the reaction Ti(N(CH3)2)2Cl2* → Ti(N(CH3)2)Cl2* + N(CH3)2* on Al-terminated Al3Ti(110) precovered with 17.1 H per nm² (1.4 nm² cell) was studied in harmonic transition-state theory on optB88-vdW//rev-vdW-DF2 (remark: the same calculation in rev-vdW-DF2 missed its lab check on clean surfaces' barriers; the layer rearranges into a higher form than its reference, and a lower one may exist; the search may have missed a lower arrangement of the layer; may be too fast, as any rise to the separated fragments isn't counted), where its log10 of the forward rate constant in s⁻¹ (200 °C) equals 7.9, its log10 of the forward rate constant in s⁻¹ (300 °C) equals 8.8, its log10 of the forward rate constant in s⁻¹ (400 °C) equals 9.5 and its log10 of the reaction probability per collision from the gas (300 °C, if the layer doesn't block it) equals 0.0.
Within PBEsol ΔSCF on r²SCAN+rVV10 geometries, a surface Hf atom (bonded to 6 O, and to S of the adsorbate; 1.6 Å below the adsorbate-free surface's top heavy atom) beside reacted COS (turned into CHO2S (with OH from the slab, on Hf)) on hydroxylated (-111) surface of monoclinic HfO2 with 2.3 terminal and 2.3 bridging OH groups per nm² (coverage 0.76 per nm²) (remark: its lab check passed, but had no case like this; other products may be lower; less sure for a transition metal in a compound) is found to have a core-level Hf 4f7/2 binding-energy shift (relative to the substrate's own line) of 0.16 eV.
Within transition-state theory with Eckart tunneling on r²SCAN-D4//ωB97X-D3(BJ), the protolytic ligand exchange Al(CH3CH(CH3)O)(CH3)2 + HI → Al(CH3CH(CH3)O)(CH3)I + CH4 in the gas phase (remark: the same calculation in ωB97M-V missed its lab check on rates) is found to have a log10 of the rate constant in cm³ molecule⁻¹ s⁻¹ (100 °C, high-pressure limit) of -13.9, a log10 of the rate constant in cm³ molecule⁻¹ s⁻¹ (200 °C, high-pressure limit) of -13.9, a log10 of the rate constant in cm³ molecule⁻¹ s⁻¹ (300 °C, high-pressure limit) of -13.9 and a log10 of the rate constant in cm³ molecule⁻¹ s⁻¹ (400 °C, high-pressure limit) of -13.9.
Within r2SCAN meta-GGA, IrO2 (P42/mnm) (rutile-type structure, in tension along [001], other stresses relaxed) (remark: run without spin, though a magnetic state lies lower at the highest stress; past the first instability in r2SCAN) is found to have a distance between the Ir-O neighbours that the load stretches most (at 15% tensile strain) of 2.143 Å, a distance between the Ir-O neighbours that the load stretches most (at 17.5% tensile strain) of 2.177 Å and a distance between the Ir-O neighbours that the load stretches most (at 20% tensile strain) of 2.212 Å.
Within HSE06 on r²SCAN geometries, an O atom (bonded to 3 Ga; 2.75 Å from the defect) at an O vacancy (charge +2; the missing O was bonded to 3 Ga; nearest metals Ga at 1.7 Å, Ga at 2.4 Å, Ga at 2.7 Å, Ga at 2.9 Å and Ga at 3.2 Å) in a-GaZnO (Ga:Zn = 5:1) (remark: such values missed their lab check; a learned potential made the glass) is found to have a quadrupole coupling C_Q of ¹⁷O of 6.31 MHz.
Within DD-PBE0 on HSE06 geometries, Ge on Zr's site next to Ge on Zr's site in monoclinic ZrO2 (P21/c) (charge -1, spin 1/2, about C1 symmetry, nucleus: O with 3 Zr at 2.13 to 2.24 Å and 1 Ge at 2.41 Å, 2.41 Å from the atom with the most spin) (remark: this charge is never the stable one) is found to have an isotropic ¹⁷O hyperfine coupling a of -48.6 MHz, an axial ¹⁷O hyperfine coupling b (A∥ = a + 2b) of -12.2 MHz, a quadrupole coupling eQVzz/h of ¹⁷O of -0.78 MHz and a net spin on the atom (in its Voronoi cell) of 0.086 electrons.
Within r²SCAN+rVV10, an SnS-type monolayer of SnTe (at -1% biaxial strain, in a form that is relaxed from a start with the two planes slid opposite ways, and the metals close together between the chalcogens, on the polar form's lattice) (remark: not checked against measurements) is found to have an energy relative to the polar form of 144.48 meV per 4-atom cell.
Within r²SCAN on HSE06 geometries, the Li_i-Ga_Si associate in low quartz (SiO2) (charge -1, spin 1/2, about C1 symmetry, nucleus: Ga with 4 O at 1.85 to 2.11 Å, part of the defect and with the most spin) (remark: this charge is never the stable one) is found to have a quadrupole coupling eQVzz/h of ⁶⁹Ga of 28.7 MHz and a net spin on the atom (in its Voronoi cell) of 0.464 electrons.
the gas-phase ion-pair formation e⁻ + SbCl2(OiPr) → SbCl2⁻ + OiPr⁺ (rearranged) + e⁻ was studied in PBE0-D3(BJ)//ωB97X-D3(BJ) (remark: not checked against measurements; a ground state's spin is unsure), where its thermochemical threshold energy at 0 K equals 6.90 eV.
Within r²SCAN+rVV10//rev-vdW-DF2, CH3CHNCH3 adsorbed on Co/Si-terminated CoSi2(110) (remark: the same calculation in rev-vdW-DF2 missed its lab check on binding energies) is found to have a harmonic free energy of adsorption at 10 Pa (200 °C) of -0.48 eV, a harmonic free energy of adsorption at 10 Pa (300 °C) of -0.21 eV and a harmonic free energy of adsorption at 10 Pa (400 °C) of 0.07 eV.
the gas-phase protolysis Ti(CH3)2Cp2 + HI → Ti(CH3)2CpI + CpH was studied in ωB97X-D3(BJ), where its Ti-C distance (reacting bond in the first reactant) equals 2.36 Å, its Ti-C Mayer bond order (reacting bond in the first reactant) equals 1.91, its Hirshfeld charge on the Ti in the first reactant equals 0.34 e, its H-I distance (reacting bond in the second reactant) equals 1.61 Å and its H-I Mayer bond order (reacting bond in the second reactant) equals 0.99.
Within r²SCAN with half a core hole, an O atom (neighbours Ga at 1.85 Å (which has 4 O), Zn at 1.93 Å (4 O), Zn at 1.93 Å (4 O)) in a-GaZnO (Ga:Zn = 1:5) (defect-free, quenched sample 4, 1 eV broadening, energy scale calibrated to ZnO's measured peak) (remark: not checked against measurements; a learned potential made the glass) is found to have a peak cross-section of the O K-edge absorption (the only peak) of 1.20 Mb.
Within r²SCAN with semicore states, a Ga atom (bonded to 4 O at 1.82 to 1.94 Å) in amorphous phase of In-Ga-Zn-O with 2:3:1 cation stoichiometry (defect-free, quenched sample 6) (remark: such values missed their lab check; a learned potential made the glass) is found to have a quadrupole coupling C_Q of ⁷¹Ga of 23.3 MHz.
Within HISS, V_Ge in α-quartz GeO2 (P3121, no. 152) (net spin 1 μB at charge -1 and 0 μB at charge -2, in a metastable form at charge -1) (remark: one charge is never the lowest (negative U); such values missed their lab check) is found to have a relaxation energy (charge -1, from the geometry of charge -2) of 2.41 eV and a relaxation energy (charge -2, from the geometry of charge -1) of 1.84 eV.
gaseous HfF3(OH) (name: trifluoro(hydroxo)hafnium) was studied in G0W0@ωB97X-D3(BJ)//ωB97X-D3(BJ) (remark: not checked against measurements), where its binding energy of occupied level 7 (counted from the highest, with levels of like energy grouped) equals 31.4 eV and its binding energy of occupied level 8 (counted from the highest, with levels of like energy grouped) equals 36.0 eV.
An In atom (bonded to 5 O; 3.74 Å from the defect) at interstitial H (charge -1; as H on metal; nearest metals Zn at 1.6 Å, In at 1.9 Å, In at 2.8 Å, Ga at 3.1 Å and In at 3.4 Å) in amorphous phase of In-Ga-Zn-O with 3:2:1 cation stoichiometry was studied in HSE06 on r²SCAN geometries (remark: such values missed their lab check, which had only other elements; a learned potential made the glass; usually not the lowest form at this charge; includes a lasting rearrangement of the glass; the sign means little, as η is near 1), where its quadrupole coupling C_Q of ¹¹⁵In equals -148 MHz.
An In atom (bonded to 6 O; 3.80 Å from the defect) at an O vacancy holding one H (charge +1; as H on metal; the missing O was bonded to 3 Ga; nearest metals Ga at 1.6 Å, Ga at 2.8 Å, Ga at 2.9 Å, In at 3.1 Å and Ga at 3.5 Å) in a-InGaO (In:Ga = 1:2) was studied in r2SCAN meta-GGA (remark: not checked against measurements; a learned potential made the glass; without the cell's charged background, about 0.2 eV higher per unit of positive charge; with the core hole its sign may differ), where its initial-state In 1s binding-energy shift (relative to its element's mean in the defect-free film) equals -0.43 eV and its initial-state In 1s binding-energy shift (relative to the same atom without the defect) equals -0.11 eV.
Within ωB97M-V/SMD//B3LYP-D4, NH3-assisted hydrolysis of the Si–N bond in the silicon nitride cluster model Si(NHSiH3)2(NH2)-NHSiH3 in aqueous solution (3 further explicit waters, etchant at 1 mol/L, associative path) (remark: this method missed its lab check; ωB97M-V's Si-N barriers are far below those from measured etch rates) is found to have a Gibbs energy barrier at 25 °C (largest rise from the reactants or any minimum reached first) of 69.9 kJ/mol, a log10 of the Eyring rate per bond in s⁻¹ (25 °C, 1 mol/L of etchant) of 0.5 and a log10 of the second-order Eyring rate constant per bond in L mol⁻¹ s⁻¹ (25 °C, dilute limit) of 0.5.
P42/nmc tetragonal ZrO2 containing 12.5% cerium on the metal sites (clamped to the polar phase's (111) plane at 0% biaxial strain, in its own lowest orientation, one quasi-random Zr28Ce4O64 cell) was studied in HSE06 on r²SCAN+rVV10 geometries (remark: the same calculation in r2SCAN+rVV10 missed its lab check), where its energy relative to the polar Pca21 film equals 16.3 meV per formula unit.
Within ωB97M-V/SMD//B3LYP-D4 with no outer waters, [Hg(C2H3O2)2(H2O)2] (solvent: water) (distorted seesaw, singlet, ligand bound by 2 carboxyl O; ligand, in any protonation state: acetate) is found to have an intrinsic atomic orbital charge on Hg of 1.39 e, a mean intrinsic atomic orbital charge per acetate ligand of -0.69 e, a mean intrinsic atomic orbital charge per water ligand of -0.01 e and an intrinsic atomic orbital charge on the most positive H of 0.422 e.
W_C in orthorhombic Si2CN4 (Aea2, no. 41) was studied in DD-RSH-CAM (remark: spin-orbit coupling matters here, and is left out; less sure for a partly filled d or f shell), where its transition level above valence band (+2/+1) equals 2.47 eV, its transition level below conduction band (+2/+1) equals 4.99 eV, its transition level above valence band (+1/-1) equals 3.63 eV, its transition level below conduction band (+1/-1) equals 3.83 eV, its transition level above valence band (-1/-2) equals 5.32 eV and its transition level below conduction band (-1/-2) equals 2.14 eV.
P63mc GaN containing 1.2×10²¹ cm⁻³ of Sc_Ga substitutional defects (2.78% of Ga sites) (periodic array of neutral dopants, at the undoped r2SCAN lattice, no spin-orbit coupling) was studied in TASK on r²SCAN geometries (remark: not checked against measurements), where its mean energy of the Sc d level in the conduction band (above the valence band edge) equals 5.51 eV, its bottom of the Sc d level in the conduction band (above the valence band edge) equals 5.20 eV, its top of the Sc d level in the conduction band (above the valence band edge) equals 5.93 eV, its filling of the Sc d level in the conduction band equals 0.0 % and its share on Sc of the Sc d level in the conduction band equals 55 %.
Within DFT (PBEsol), a Sn adatom on bare MgO(100) (remark: the same calculation in r2SCAN+rVV10 missed its lab check on metal adatoms) is found to have an adsorption energy from the free atom (negative if bound) of -1.396 eV.
a bilayer of α-In2Se3-type Al2Te3 (fourfold side up) on α-In2Se3-type Al2Te3 (fourfold side down) in AbBcA BcAaB stacking (sites lettered from the bottom, anions in capitals) was studied in rev-vdW-DF2 with spin-orbit coupling (remark: not checked against measurements), where its valence band maximum relative to the vacuum above (at 0.26 of the way from Γ to M) equals -4.343 eV, its share of the valence band maximum on layer 1 from the bottom equals 50 %, its share of the valence band maximum on layer 2 from the bottom equals 50 %, its conduction band minimum relative to the vacuum above (at 0.87 of the way from Γ to M) equals -3.661 eV, its share of the conduction band minimum on layer 1 from the bottom equals 50 % and its share of the conduction band minimum on layer 2 from the bottom equals 50 %.
Within DD-PBE0 on HSE06 geometries, the Ta_Hf-La_Hf associate in ordered Hf0.5Zr0.5O2 (Pc, no. 7) (polar orthorhombic phase, Hf and Zr in alternate (001) planes, charge -1, spin 1/2, about C1 symmetry, nucleus: Zr with 7 O at 2.04 to 2.26 Å, 3.45 Å from the atom with the most spin) (remark: hardly checked against measurements for such a metal; the isotropic part lacks core polarization) is found to have an axial ⁹¹Zr hyperfine coupling b (A∥ = a + 2b) of -0.48 MHz.
Fe_Al in cubic AlSb (neutral, 5 unpaired electrons, 1e20 defects/cm³) was studied in r²SCAN + T-matrix and Boltzmann transport (remark: this method missed its lab check; leaves out scattering by the defect's spin or reorientation), where its lattice thermal conductivity at 300 K (with only the defect's mass change) equals 54.4 W/(m K) and its lattice thermal conductivity at 300 K (with only the defect's force-constant change) equals 41.1 W/(m K).
The reaction Al* + 3 F* + 2 CF3COOH(g) → Al vacancy + AlF(CF3COO)2(g) + 2 HF(g) at a top Al atom (originally bonded to 3 O and 3 F) on fluorinated α-Al2O3(0001), with 15.3 F per nm² (1.37 nm² cell) was studied in HSE06-D3(BJ)//r²SCAN+rVV10 (remark: r2SCAN+rVV10 missed its lab check on which materials etch), where its overall reaction energy per atom removed equals 4.53 eV.
V_N near the Al0.5Ga0.5N/GaN(0001) interface, with the Al0.5Ga0.5N pseudomorphic (3.5 Å into the Al0.5Ga0.5N from interface 1, the Ga face, (0001), of GaN against Al0.5Ga0.5N, at a site bonded to 2 Al + 2 Ga) was studied in TASK (remark: one site in one model; the same calculation in HSE06 missed its lab check), where its effective correlation energy U (charge +2) equals -0.32 eV, its effective correlation energy U (charge +1) equals 2.91 eV and its effective correlation energy U (charge 0) equals 0.33 eV.
Within r²SCAN with HSE06 band edges + a polaron self-interaction correction, Ca on Y's site in orthorhombic YF3 (Pnma) (in the growth that favours it most, with chemical potentials relative to the elements of -10.54 eV for Ca and -14.71 eV for Y) (remark: not checked against measurements) is found to have a formation energy with Fermi level at valence band top (charge 0) of 1.07 eV.
Within TASK, O-deficient site (V_O) with added H close to the a-HfO2/a-Al2O3 interface (0.9 Å into the amorphous HfO2 from interface 1) (remark: one site in one model; a metastable level in HSE06; its depth differs with its charge; the same calculation in HSE06 missed its lab check) is found to have a transition level above valence band of amorphous HfO2 (0/-1) of 3.72 eV.
Within DD-r²SCAN, Ca_Sn in rutile SnO2 (net spin 2 μB at charge +2 and 3 μB at charge +1, in a metastable form at charge +2) (remark: may be a broken-symmetry spin state; the spin is unsure; from an extrapolated curve; such values missed their lab check) is found to have a relaxation energy (charge +2, from the geometry of charge +1) of 1.20 eV and a Huang Rhys factor (charge +2, from the geometry of charge +1) of 37.
Within HSE06 on r²SCAN geometries, an O atom (bonded to 3 In; 1.50 Å from the defect) at an O vacancy holding two H (charge +2; as one H on metal and a hydroxyl; the missing O was bonded to 4 In; nearest metals In at 2.2 Å, In at 2.2 Å, In at 2.2 Å, In at 2.7 Å and In at 3.8 Å) in a-InGaO (In:Ga = 3:1) (remark: such values missed their lab check; a learned potential made the glass) is found to have a quadrupole coupling C_Q of ¹⁷O of 4.53 MHz.